{"compound": "Ti₂PtAl₃", "space_group": "Cmmm", "method": "EAM (force field)", "remark": "doubtful: it relaxed to a cell whose proportions differ from the given one's by over 8%", "frequency of the lowest Γ-point optical mode (negative values denote imaginary frequencies) [1/cm]": 81.84}
{"compound": "Ti₂PdAl₃", "space_group": "R3̄m", "method": "r2SCAN", "DOS within ~0.2 eV of EF [states/eV per atom]": 0.483, "near-EF spin polarization [%]": -9.81, "highest spin magnetic moment among all atomic sites [Bohr magnetons]": 0.988}
{"compound": "TaPd", "space_group": "P4/nmm", "system": "uniaxial strain ∥ [100]: -1.6%", "method": "PBEsol", "DOS within ~0.2 eV of EF [states/eV per atom]": 0.557, "mean magnitude of the group velocity on the Fermi surface [10⁵ m/s]": 4.432, "strain energy per atom [meV/atom]": 1.558, "uniaxial stress (tension positive) [GPa]": -1.740}
{"compound": "MoZn₄", "space_group": "Im3̄m", "method": "TM", "calculated VBM–CBM gap [eV]": 0.0}
{"compound": "CuAlGaS₃Br", "space_group": "Cm", "method": "PBEsol", "calculated VBM–CBM gap [eV]": 1.2}
{"compound": "CdZn₇Se₂Te₆", "space_group": "Pmm2", "system": "biaxially strained by +1.6% in the (010) plane", "method": "Stillinger-Weber (force field)", "strain energy per atom [meV/atom]": 4.057, "mean in-plane normal stress in the tension-positive convention [GPa]": 1.464}
{"compound": "V₃Mo₂", "space_group": "R3̄m", "system": "uniaxial strain ∥ [0001]: -0.75%", "method": "r2SCAN", "frequency of the lowest Γ-point optical mode (negative values denote imaginary frequencies) [1/cm]": 207.2}
{"compound": "HgHBr", "space_group": "P1", "system": "on the lattice of HgHI", "method": "r²SCAN+D3(BJ)", "frequency of the lowest Γ-point optical mode (negative values denote imaginary frequencies) [1/cm]": -61.36}
{"compound": "V₂TaWGe₈", "space_group": "P1̄", "method": "r2SCAN", "volume [Å^3/atom]": 15}
{"compound": "CaTl₂I₄", "space_group": "C2/m", "method": "MACE-MPA-0 (machine-learned potential)", "remark": "doubtful: it relaxed to a cell whose proportions differ from the given one's by over 8%", "Voigt–Reuss–Hill shear modulus [GPa]": 3.21, "isotropic Young's modulus in the Voigt–Reuss–Hill (VRH) scheme [GPa]": 8.65, "polycrystalline Poisson's ratio ν (Hill average)": 0.346, "speed of sound (longitudinal, polycrystalline) [km s⁻¹]": 1.663, "polycrystalline shear wave velocity [km s⁻¹]": 0.806, "Debye temperature ΘD from the average sound velocity [K]": 75.33}
{"compound": "InGa₃As₂SbP", "space_group": "Pm", "method": "PET-MAD-S 1.6 (machine-learned potential)", "volume [Å^3/atom]": 25}
{"compound": "CsRb₃Ni₂O₄", "space_group": "Amm2", "method": "r2SCAN", "calculated VBM–CBM gap [eV]": 1.8}
{"compound": "CsTlO2", "space_group": "R-3m", "system": "-2.25% biaxial strain in the (0001) plane", "method": "r²SCAN+D3(BJ)-ATM", "static relative permittivity": 15}
{"compound": "HgBe₂ZnS₂Se₂", "space_group": "Cmm2", "method": "HISS", "speed of sound (longitudinal, polycrystalline) [km s⁻¹]": 4.892, "polycrystalline shear wave velocity [km s⁻¹]": 2.652, "Debye temperature ΘD from the average sound velocity [K]": 327.4}
{"compound": "Cu₄As", "space_group": "I4/m", "system": "uniaxial strain ∥ [110]: +1.2%", "method": "PET-OMAD-S (machine-learned potential)", "frequency of the lowest Γ-point optical mode (negative values denote imaginary frequencies) [1/cm]": 108.1}
{"compound": "SrCaI2Br2", "space_group": "P-1", "method": "PBEsol", "hole effective mass mh* harmonically averaged over directions [m0]": 1.207, "Voigt–Reuss–Hill shear modulus [GPa]": 9.54, "isotropic Young's modulus in the Voigt–Reuss–Hill (VRH) scheme [GPa]": 25.33, "polycrystalline Poisson's ratio ν (Hill average)": 0.327, "speed of sound (longitudinal, polycrystalline) [km s⁻¹]": 2.930}
{"compound": "Zr₄C₃O", "space_group": "Pm3̄m", "method": "PBEsol", "calculated VBM–CBM gap [eV]": 0.0}
{"compound": "IST (In₃SbTe₂)", "space_group": "Immm", "system": "external pressure of 0.5 GPa", "method": "PBEsol", "DOS within ~0.2 eV of EF [states/eV per atom]": 0.287}
{"compound": "CsNaMg₂SbAs", "space_group": "Imm2", "method": "r2SCAN", "mean high-frequency relative permittivity": 6.457, "long-wavelength refractive index n∞ averaged over polarisation directions": 2.541}
{"compound": "Sc4Au3Tl", "space_group": "R-3m", "system": "at 3 GPa", "method": "r2SCAN", "volume [Å^3/atom]": 20}
{"compound": "lanthanum oxyselenide (La₂O₂Se)", "space_group": "P3̄m1", "system": "external pressure of 1 GPa", "method": "HSE06", "calculated VBM–CBM gap [eV]": 3.4}
{"compound": "Cu₂SiS₃", "space_group": "Cmc2₁", "method": "r2SCAN", "lattice parameter along the a axis [angstrom]": 10.91, "cell length b [angstrom]": 6.353, "cell parameter along the c axis [angstrom]": 6.042, "D_calc [g/cm^3]": 3.987, "mean NN distance [angstrom]": 2.172, "average bond length from Si to its 4 closest atoms [angstrom]": 2.161, "experimental value": "a = 3.684, c = 6.004 Å (high-temperature form, 298 K, on the paper's own axes), density 3.81 g/cm³ (high-temperature form)"}
{"compound": "PtGaAgZn", "space_group": "P4mm", "method": "vdW-DF3-opt2", "remark": "doubtful", "mean magnitude of the group velocity on the Fermi surface [10⁵ m/s]": 8.969}
{"compound": "AlGa₄Sb₂As₃", "space_group": "Cm", "method": "r2SCAN", "calculated VBM–CBM gap [eV]": 0.7}